DFT results

Ag1 Hf1 Rb1 Te3 (space group Cmcm) | r2SCAN+rVV10 | magnetization M: 0.00 μB per atom
Hg3 Mg8 Sn1 Te12 (space group Cm) | HSEsol | magnetization M: 0.00 μB per atom
Ti2ReN4 (space group P4/nmm) | PBEsol | magnetization M: 0.00 μB per atom
kesterite Ag₂ZnSiSe₄ | r2SCAN+rVV10 | magnetization M: 0.00 μB per atom
alpha-titanium (space group P6₃/mmc) | r2SCAN | magnetization M: 0.00 μB per atom
Ni3 Te1 (space group Cmcm) | r2SCAN | magnetization M: 0.00 μB per atom
Ba1 Mg2 Sb2 (space group P3̄m1) | r2SCAN+rVV10 | magnetization M: 0.00 μB per atom
CaTa26C27 (space group Fm-3m) | r2SCAN | magnetization M: 0.00 μB per atom